Simulation summary

Task: estimate the r2SCAN result for barium manganese arsenide (BaMn$_2$As$_2$) (I4/mmm).
Answer: formation enthalpy -0.99 eV per atom

Q: What does LDA give for Pd3Zn (P4/mmm)?
A: The compression modulus is 207 GPa.

Task: estimate the Ziman's formula (on r2SCAN's electron-phonon coupling, with PBEsol's spin-orbit correction) result for ScHf3N4 (Cmmm) (spin-orbit: if heavy).
Answer: (1/ρ)(dρ/dT) of the phonon-limited resistivity at 300 K in r2SCAN with any SOC correction 0.430 % per K

Task: estimate the HSE06 result for YHfN$_2$Cl (P3m1).
Answer: computed electronic band gap 3.33 eV

Task: estimate the r2SCAN result for Sc$_3$Zr$_4$Tc$_{16}$Zn (P3m1).
Answer: formation enthalpy -0.29 eV per atom

Q: What does r2SCAN+rVV10 give for InSi$_2$P(210) surface (P2$_1$) (remark: may be polar)?
A: The surface energy γ is 1.08 J/m².

Task: estimate the PBEsol result for CoGe (P-62m).
Answer: net magnetization 0.00 μB/atom

Q: What does Boltzmann equation in PET-OMat, on a structure that the potential relaxed and DFT didn't give for Na$_2$PbNiO$_4$ (C2/m) (temperature: 300)?
A: The orientationally averaged κ$_{ph}$ at T = 300 K from the BTE with MLIP force constants is 2.92 W/m-K, the highest principal lattice thermal conductivity at 300 K from the Peierls–Boltzmann equation with a machine-learned force field is 3.12 W/m-K, the lattice thermal conductivity along the least conductive direction at 300 K (BTE, machine-learned potential) is 2.74 W/m-K, the MLIP-based Boltzmann-transport lattice thermal conductivity anisotropy (highest/lowest direction) at 300 K is 1.14, the average isotopically pure lattice thermal conductivity at 300 K (BTE, machine-learning potential) is 2.92 W/m-K and the average phonon linewidth as a percentage of frequency at 300 K from a BTE calculation with a machine learning potential (MLP) is 2.73 %.

Task: estimate the r2SCAN result for Fe$_3$Cu$_2$Au$_3$(103) surface (P4/mmm).
Answer: surface energy γ 1.44 J/m²

Q: What does vdW-DF3-opt2 give for Y2InTe4 (R3m) (no spin)?
A: The formation enthalpy is -1.01 eV per atom.

Task: estimate the r2SCAN result for the (211) surface of Y3ZrO (Pm-3m).
Answer: surface energy γ 1.30 J/m²

Q: What does r2SCAN+U give for nickel dichromate (NiCr$_2$O$_7$) (P2$_1$)?
A: The compression modulus is 33 GPa.

Q: What does PBEsol give for the (210) surface of Sr3LaO4 (Pm-3m)?
A: The surface energy γ is 0.88 J/m².

Q: What does r2SCAN+rVV10 give for LiInGaGeAs (R3m)?
A: The density ρ is 5.23 g/cc, the E$_{hull}$ (compound itself excluded from the hull) is 38 meV/atom and the cohesive energy is 3.21 eV per atom.

Q: What does Boltzmann transport with scattering in proportion to the density of states (r2SCAN's bands fitted to HSE06's, with spin-orbit coupling) give for silver indium telluride (AgInTe$_2$) (R3m) (temperature: 300, bands: hse06, doping: 20)?
A: The thermoelectric power for 10²⁰ electrons/cm³ at 300 K assuming a relaxation time inversely proportional to the density of states is -122 μV/K and the thermoelectric power for 10²⁰ holes/cm³ at 300 K in the DOS scattering model is 33 μV/K.

Q: What does HSE06 give for SeO2 (P41212)?
A: The computed lowest direct bandgap is 3.88 eV.